Calculated properties

In the lab, unstrained MgF2 (P42/mnm) shows a band gap of 12.0 eV. Within PBE, rutile MgF2 (space group P42/mnm) (-1.6% biaxial strain in the (001) plane) is found to have a calculated band gap of 6.96 eV.